We ran PET-OMat-S (machine-learned potential) on CuCoRu₂Ta₄ (#38) and found that its V/N is 15.5 Å3/atom.

When SiSe₂ (#194) is calculated with HSE06+D3(BJ) (remark: doubtful), the N(E) within ~0.2 eV of E_F is 0.296 states/eV per atom.

We ran r²SCANh on C₁₀H₁₀Cl₂CdN₆O₂ (#2) (under biaxial strain of +1.2% in the (001) plane) and found that its calculated smallest direct gap is 3.791 eV.

When Zr3CoSi3 (C2/m) is calculated with r2SCAN meta-GGA, the V/N is 16.4 Å3/atom.

We ran HSE06 hybrid DFT on simple cubic Bi and found that its N(E) within ~0.2 eV of E_F is 0.476 states/eV per atom and its Fermi-surface average of v_F is 19.39 10⁵ m/s.

We ran HSE06 hybrid DFT on Ca2AuGaSe4 (I-42m) and found that its calculated band gap E_g is 1.59 eV.

We ran MS-PBEl on Sn₂GaLu (#129) (remark: doubtful: it includes the strain energy of another functional's geometry) and found that its enthalpy of formation is -0.40 eV per atom.

We ran HSE06 hybrid DFT on Cu7Si2 (P-3m1) (remark: doubtful: it includes the strain energy of another functional's geometry) and found that its enthalpy of formation is -0.03 eV per atom.